First-principles data

With hybrid DFT (HSE06), we obtain for the (001) surface plane of monoclinic Dy2O2(SO4) [No. 15] (Dy-terminated, with O beneath, from the bulk band edges) (remark: 4f levels left out) an ionization potential of 6.44 eV.

Calculations on the (100) surface of Ba4TiAs4 [P-43n] (ending in 4 Ba (out of Ba4As2) over 2 Ba, 2 As, 4 As and 3 Ti, from the bulk band edges) with r2SCAN+rVV10 yield an ionization potential of 2.70 eV.

With hybrid DFT (HSE06), we obtain for the (100) surface plane of monoclinic FeNbO4 [No. 12] (O-terminated, with Nb beneath, from the bulk band edges) an ionization potential of 10.32 eV.

Calculations on the (1-11) surface plane of triclinic CuRuF6 [No. 2] (terminated by half a layer of F, with 2 F and CuRu beneath, from the bulk band edges) with DFT (r2SCAN) yield an ionization potential of 7.12 eV.